crystal & space group & system & functional & remark & result \\
\hline
baddeleyite-type HfO$_{2}$ & - & complex formed by a tin-for-hafnium substitution and a calcium-for-hafnium substitution (Sn$_{\mathrm{Hf}}$–Ca$_{\mathrm{Hf}}$), charge -1, spin 1/2, about C1 symmetry, nucleus: O with 1 Sn at 2.00 Å, 1 Hf at 2.09 Å, 1 O at 2.16 Å and 1 Ca at 2.44 Å, with the most spin & PBEsol on HSE06 geometries & this charge is never the stable one & Fermi contact hyperfine coupling a$_{iso}$ of ¹⁷O -31.1 MHz; ¹⁷O anisotropic hfi parameter (A∥ − a)/2 -67.6 MHz; N↑ − N↓ in the atom's Voronoi cell 0.437 electrons \\
α-Al2O3 & R-3c & La on Al's site next to interstitial H, charge 0, spin 1/2, about C1 symmetry, nucleus: O with 3 Al at 1.86 to 1.92 Å, 1 H at 2.01 Å and 1 La at 2.49 Å, 2.01 Å from the atom with the most spin & DFT-HSE06 & this charge is never the stable one & Fermi contact hyperfine coupling a$_{iso}$ of ¹⁷O -51.4 MHz; ¹⁷O anisotropic hfi parameter (A∥ − a)/2 -13.4 MHz; C$_{Q}$(¹⁷O) 2.96 MHz; η$_{EFG}$ 0.79; N↑ − N↓ in the atom's Voronoi cell 0.073 electrons; s-orbital spin population in the atom's PAW sphere 0.006 electrons \\